DFT results

formula  space group  functional  remark  result
Mg4GeSi  R-3m  r²SCAN, quasi-harmonic to first order  -  average linear CTE at room temperature (r2SCAN) 14.5 ppm/°C; r2SCAN average linear TEC in the range 300–1000 K 15.5 ppm/°C; average Grüneisen parameter at room temperature (r2SCAN) 1.38; r2SCAN thermal pressure coefficient at room temperature 2.42 MPa/K; α_a (300 K, r2SCAN) 14.5 ppm/°C; axial thermal expansivity along b at room temperature from r²SCAN 14.5 ppm/°C
Sr2NbO4  I4/mmm  r²SCAN+rVV10  -  K_0 145 GPa
KLiS(10-11) surface  P6_3/mmc  r2SCAN  may be polar  E_surf 0.65 J m⁻²
SrSc2O4  Cmcm  DD-r²SCANH with spin-orbit coupling  -  calculated energy band gap 5.46 eV